Computed values

crystal; system; theory; remark; result
6-atom Pd cluster on bare CoSi2(111), ending in a Si-Co-Si trilayer; lowest-energy geometry found, no chemical reaction with the support; r2SCAN+rVV10; "this method missed its lab check; a larger cell may hold a lower, longer shape; the flat form isn't level"; "Eb/n relative to isolated adatoms (positive = attractive) -0.47 eV; ΔE for detaching one adatom to infinite separation on the surface -0.73 eV; average energy per atom needed to remove all atoms of the cluster from the surface to vacuum as free atoms 4.96 eV; energy required to break up into separate 3- and 3-atom clusters on the surface 1.04 eV"
a 6-atom Fe cluster on monolayer MoTe2; lowest form found, unreacted with the surface; rev-vdW-DF2; "the same calculation in r2SCAN+rVV10 missed its lab check; an atom lies within the surface; includes the cost of raising sunken adatoms to the surface; a larger cell may hold a lower, longer shape"; "Eb/n relative to isolated adatoms (positive = attractive) -0.62 eV; ΔE for detaching one adatom to infinite separation on the surface 0.14 eV"